DFT results

LiNbO3-type ZnTiO3 in R3c, +1.6% uniaxial strain along [1-100], other dimensions held / rigid-ion Morse (force field) / strain energy Es 2.767 meV per atom / uniaxial stress (tension positive) 5.354 GPa